Calculated properties

When C on O's site next to interstitial Cu in α-quartz SiO2 (P3221) (net spin 1 μB at charge -2 and 0 μB at charge -3, in a metastable form at charge -3) is calculated with HISS (remark: one charge is never the lowest (negative U); an unsure charge correction; such values missed their lab check), the Franck–Condon relaxation energy in charge state -2 after a vertical transition from charge state -3 is 1.69 eV, the Huang–Rhys factor in charge state -2, starting from the geometry of charge state -3 is 85, the effective harmonic phonon energy of the q = -2 potential energy curve in the -2/-3 configuration coordinate diagram is 16 meV, the Franck–Condon relaxation energy in charge state -3 after a vertical transition from charge state -2 is 2.04 eV, the Huang–Rhys factor in charge state -3, starting from the geometry of charge state -2 is 78 and the effective harmonic phonon energy of the q = -3 potential energy curve in the -2/-3 configuration coordinate diagram is 23 meV.

We ran LAK with a full core hole on r2SCAN geometries on an O atom (neighbours Zn at 2.00 Å (which has 4 O), Zn at 2.02 Å (4 O), In at 2.21 Å (5 O), In at 2.34 Å (6 O)) in amorphous In-Ga-Zn oxide (In:Ga:Zn = 1:1:4) (defect-free, quenched sample 5, 1 eV broadening, energy scale calibrated to ZnO's measured peak) (remark: such values missed their lab check; a learned potential made the glass) and found that its onset energy of the oxygen K-edge NEXAFS spectrum at the 0.25 Mb level is 531.54 eV, its center of gravity of the O K-edge absorption from 528 to 548 eV is 538.02 eV, its O K-edge NEXAFS peak position (1st of 2) is 533.0 eV and its O K-edge photoabsorption peak location (no. 2 of 2) is 536.5 eV.